First-principles data

grain boundary diffusion of Ru along the Σ5 (310)[001] symmetric tilt grain boundary in fcc Rh by RPBE (remark: the same calculation in r2SCAN missed its lab check) -> migration barrier of the pair of substitutional Ru and a vacancy on Rh sites (along [001]) 0.92 eV, migration barrier of the pair of substitutional Ru and a vacancy on Rh sites (along [1-30]) 1.01 eV, migration barrier of the Ru interstitial or interstitialcy (along [001]) 0.32 eV